amorphous InGaZnO4 of low density (5.53 g/cm³), O atom (bonded to 3 In and 1 Zn; to 3 In without the defect; 3.54 Å from the defect) at interstitial H (charge -1; as a hydroxyl; nearest metals Ga at 2.4 Å, In at 2.6 Å, In at 2.7 Å, Ga at 2.7 Å and Ga at 2.9 Å)
functional: LAK on r2SCAN geometries
remark: such values missed their lab check; a learned potential made the glass; metals trap two of the electrons, and in HSE06 such forms are almost never as stable as charge +1
¹⁷O quadrupole coupling C_Q (eQV_zz/h): 3.05 MHz